At the r²SCAN level, Al2AsBi3GaIn (Pm) shows a lowest optical phonon at the zone centre (negative if imaginary) of 21.00 cm⁻¹.